Computed values

r²SCAN predicts that a neutral Y monovacancy in YAlO3 in R32 (40-atom supercell, referenced to the pure elements) has a formation energy of 11.4 eV.

PW91 predicts that a neutral C vacancy (next to 3 Si and 1 Ta) in TaSiC2 in R3m (28-atom cell, from the pure elements) (remark: doubtful: it includes the strain energy of another functional's geometry) has a formation energy of 1.4 eV.

LDA gives a neutral Te self-interstitial in Mo2Se3Te in P3m1 (24-atom supercell, referenced to the pure elements) (remark: doubtful: it includes the strain energy of another functional's geometry) a formation energy of 2.9 eV.

GGA-PBEsol predicts that neutral F at an interstitial site in rutile SnO2 in P4_2/mnm (supercell of 24 atoms, under oxygen-rich conditions) has a formation energy of 1.1 eV.

PET-MAD-S 1.6 (machine-learned potential) gives a neutral Fe monovacancy in B2 TiFe (supercell of 32 atoms, under titanium-rich conditions) a formation energy of 0.8 eV.

rVV10 gives neutral H at an interstitial site in 6R-TaS2 (supercell of 24 atoms, under tantalum-rich conditions) a formation energy of -0.4 eV.

GGA-PBE predicts that a neutral Mo self-interstitial in Ti2Mo2CN in I-4m2 (30-atom supercell, referenced to the pure elements) has a formation energy of 3.6 eV.

GGA-PBE gives neutral Cu at an interstitial site in diamond cubic Si in Fd-3m (32-atom supercell, referenced to the pure elements) (remark: doubtful: it includes the strain energy of another functional's geometry) a formation energy of 1.6 eV.

GGA-PBEsol predicts that a neutral W monovacancy in NbWSSe3 in P3m1 (24-atom supercell, referenced to the pure elements) (remark: doubtful: it includes the strain energy of another functional's geometry) has a formation energy of 4.6 eV.

GGA-PBEsol gives a neutral In vacancy (site 2 of 2) in ScInN2 in P2/m (24-atom cell, from the pure elements) a formation energy of 4.9 eV.

MACE-MPA-0 (machine-learned potential) gives a neutral S monovacancy (next to 3 W) in TaWS4 in P-6m2 (24-atom supercell, referenced to the pure elements) (remark: doubtful: it includes the strain energy of another functional's geometry) a formation energy of 3.0 eV.

RPBE gives a neutral Si-on-Ge antisite defect in GeSi2 in C2/m (supercell of 36 atoms, under germanium-rich conditions) (remark: doubtful: it includes the strain energy of another functional's geometry) a formation energy of -0.1 eV.

GGA-PBE predicts that a neutral Cd monovacancy in defect chalcopyrite CdGa2S4 in I-4 (35-atom supercell, referenced to the pure elements) has a formation energy of 3.9 eV.

PBE+D3(BJ) gives a neutral Se monovacancy (site 7 of 7) in Hf3TaSe7Te in P3m1 (36-atom supercell, referenced to the pure elements) a formation energy of 3.7 eV.

MS2 gives a neutral Si monovacancy (site 1 of 2) in NbSi2C3 in P3m1 (24-atom supercell, referenced to the pure elements) (remark: doubtful: it includes the strain energy of another functional's geometry) a formation energy of 5.6 eV.

LDA gives a neutral Ru vacancy in RuGa3 in P42/mnm (32-atom cell, Ru-rich) a formation energy of 3.2 eV.